DFT results

acetylacetonate-loss step Al(C5H7O2)I2* → AlI2* + C5H7O2* on Al3Sc(111) (mixed Al/Sc termination), acac: acetylacetonate by rev-vdW-DF2 → d(Al–C) at the transition state for the bond being cleaved 2.96 angstrom, TS imaginary mode frequency with a frozen slab (absolute value) 134 1/cm, transition-state net Bader charge of the adsorbate -2.33 e, zero-point energy correction to the forward activation energy -0.03 eV
reaction AlH2(Cp)* → AlH2* + (Cp)* on Al-terminated Al3Ta(110) by rev-vdW-DF2 → d(Al–C) at the transition state for the bond being cleaved 2.44 angstrom, TS imaginary mode frequency with a frozen slab (absolute value) 59 1/cm, transition-state net Bader charge of the adsorbate -0.87 e, zero-point energy correction to the forward activation energy -0.05 eV
Al(CH3CH(CH2)CH3)Cl* → AlCl* + CH3CH(CH2)CH3* on the Al-terminated RuAl(100) surface by rev-vdW-DF2 → d(Al–C) at the transition state for the bond being cleaved 2.58 angstrom, TS imaginary mode frequency with a frozen slab (absolute value) 56 1/cm, transition-state net Bader charge of the adsorbate -1.25 e, zero-point energy correction to the forward activation energy -0.05 eV
the reaction Al(CH3)F2* → AlF2* + CH3* on Al/Ni-terminated NiAl(110) by rev-vdW-DF2 → d(Al–C) at the transition state for the bond being cleaved 2.79 angstrom, TS imaginary mode frequency with a frozen slab (absolute value) 104 1/cm, transition-state net Bader charge of the adsorbate -0.36 e, zero-point energy correction to the forward activation energy -0.03 eV
breakdown of AlH(CH3)2 already adsorbed on Al/Ir-terminated IrAl(110) into AlH(CH3)* and CH3* by rev-vdW-DF2 (remark: it probably has a faster way to split) → d(Al–C) at the transition state for the bond being cleaved 2.71 angstrom, TS imaginary mode frequency with a frozen slab (absolute value) 164 1/cm, transition-state net Bader charge of the adsorbate 0.44 e, zero-point energy correction to the forward activation energy -0.01 eV
fragmentation of adsorbed Al(C2H5)3F into Al(C2H5)2F and C2H5 adspecies on Al-terminated Al3Ti(110) by rev-vdW-DF2 → d(Al–C) at the transition state for the bond being cleaved 2.45 angstrom, TS imaginary mode frequency with a frozen slab (absolute value) 28 1/cm, transition-state net Bader charge of the adsorbate -1.04 e, zero-point energy correction to the forward activation energy 0.02 eV
surface reaction Al(CH3)3Cl* + Cu* → Al(CH3)2Cl* + Cu(CH3)* on the Al-terminated (001) surface of θ-CuAl2 by rev-vdW-DF2 (remark: the saddle is only one stage's, and another may be higher; DFT didn't follow the whole path) → d(Al–C) at the transition state for the bond being cleaved 2.01 angstrom, C···Cu distance in the TS geometry (bond making) 2.91 angstrom, TS imaginary mode frequency with a frozen slab (absolute value) 53 1/cm, transition-state net Bader charge of the adsorbate -1.07 e, zero-point energy correction to the forward activation energy -0.04 eV